DFT results

Ni12TbB6 in R-3m, No. 166 / r²SCAN / density: 8.23 g/cm³ / energy above competing phases: -33 meV/atom / states at Fermi level: 0.47 per eV per atom
Ga5ScLu2O12 in I4_1/acd, No. 142 / r²SCAN / density: 7.01 g/cm³ / energy above competing phases: 19 meV/atom / cohesive energy: 5.81 eV/atom
HfBr2F2 in P4/mmm, No. 123 / r2SCAN+rVV10 / density: 4.19 g/cm³ / energy above competing phases: 103 meV/atom / cohesive energy: 5.03 eV/atom
CdRb4O3 in R3c, No. 161 / r²SCAN / density: 4.05 g/cm³ / cohesive energy: 2.71 eV/atom
ScYSrO4 in P4_122, No. 91 / r²SCAN / density: 4.41 g/cm³ / energy above competing phases: 47 meV/atom / cohesive energy: 6.63 eV/atom
NaGaO2 in R-3m / r²SCAN / density: 5.08 g/cm³ / energy above competing phases: 16 meV/atom / cohesive energy: 4.44 eV/atom [measured: NaGaO2 (β-NaFeO2 type, Pna21): density = 3.91 g/cm³]